r2SCAN meta-GGA predicts that Ca3Zn4Ge4 [Immm] has a Re ε_r at 633 nm wavelength of 15 and an absorptive part ε_2 of the complex permittivity for 633 nm light of 17.
r2SCAN+rVV10 gives triclinic C₁₆H₁₂ClNO₃ [P-1] an electron DOS mass m_de of 9.5 m0, an electron effective density of states (Nc) at 300 K of 7.3e+20 per cm³, a ΔE to next CB of 0.04 eV, an effective mass of holes of 22 m0, a hole DOS effective mass of 11 m0 and a valence-band effective DOS at 300 K of 8.8e+20 per cm³.
r2SCAN+U gives orthorhombic PbMnO₄B [Pnma] a magnetic polarization J of 0.53 T.
r2SCAN meta-GGA predicts that Sc2W3Si4 [Pnma] has a Fermi-level density of states of 0.30 per eV per atom.
r2SCAN meta-GGA gives hexagonal TiMg₁₄Ca [P-6m2] a magnitude of the Ti quadrupole coupling constant of 5.71 MHz and a highest Ti NQR frequency of 1.22 MHz.
r2SCAN + SOC gives trigonal RhNaCs₂H₆ [P-3m1] a valence-band spin-splitting energy of 0.00 meV, a coefficient α of the SOC-induced valence-band spin splitting of 0.00 eV Å, a spin-splitting energy ΔE (CB) of 0.00 meV and a conduction-band spin-splitting coefficient α of 0.00 eV Å.
r2SCAN+U+rVV10 predicts that trigonal Mn₃K₆Br₁₄ [P3] has a per-atom electron population of the occupied K(3p) states of 6.0, a K 3p-band center vs. VBM (occupied states) of -12.27 eV, a per-atom electron population of the occupied Mn(3d) states of 5.2, a Mn 3d-band center vs. VBM (occupied states) of -3.35 eV, a per-atom electron population of the occupied Br(4p) states of 5.6 and a Br 4p-band center vs. VBM (occupied states) of -1.70 eV.
r2SCAN meta-GGA predicts that tetragonal MnNb₂ [I4/mmm] has an imaginary part of the interband dielectric function at 0.5 eV of 59, an imaginary part of the interband dielectric function at 0.75 eV of 38, an imaginary part of the interband dielectric function at 1 eV of 28, an imaginary part of the interband dielectric function at 1.25 eV of 31, an imaginary part of the interband dielectric function at 1.5 eV of 41 and an imaginary part of the interband dielectric function at 2 eV of 42.
r2SCAN meta-GGA gives cubic Fe₂CuSe₄ [Fd-3m] an imaginary part of the interband dielectric function at 0.5 eV of 64, an imaginary part of the interband dielectric function at 0.75 eV of 38, an imaginary part of the interband dielectric function at 1 eV of 22, an imaginary part of the interband dielectric function at 1.25 eV of 15, an imaginary part of the interband dielectric function at 1.5 eV of 9.4 and an imaginary part of the interband dielectric function at 2 eV of 11.
r2SCAN meta-GGA predicts that tetragonal PbLi₂RbF₅ [P4/mmm] has an electron DOS mass m_de of 3.6 m0, an electron effective density of states (Nc) at 300 K of 1.7e+20 per cm³, a ΔE to next CB of 1.94 eV, an effective mass of holes of 4.3 m0, a hole DOS effective mass of 10 m0 and a valence-band effective DOS at 300 K of 8.2e+20 per cm³.
r2SCAN meta-GGA predicts that La2Pt3GaAl4 [P-4m2] has a 400–700 nm absorption cross section per volume of a sphere in water in the small-particle limit of 22 μm²/μm³ and a 700–1350 nm absorption cross section per volume of a sphere in water in the small-particle limit of 5.4 μm²/μm³.
r2SCAN+rVV10 gives orthorhombic HfNpSe₄ [Imma] an E(VB) − E(VB−1) in the spin channel of the valence-band maximum of 0.04 eV.